Computed values

Q: What does r²SCAN + SOC give for negative charge carriers (e⁻) in Ca10(PO4)6Se (P-3)?
A: The Seebeck coefficient at 900 K and a carrier concentration of 1e+18 cm⁻³ is -643 uV/K, the Seebeck coefficient at 900 K and a carrier concentration of 1e+19 cm⁻³ is -445 uV/K, the Seebeck coefficient at 900 K and a carrier concentration of 1e+20 cm⁻³ is -252 uV/K and the Seebeck coefficient at 900 K and a carrier concentration of 1e+21 cm⁻³ is -76 uV/K.